Computed values

We ran GGA-PBEsol on CdZnS2 (R3m) (strained +1.5% in shear between [0001] and [11-20]) (remark: doubtful) and found that its static dielectric constant κ is 10.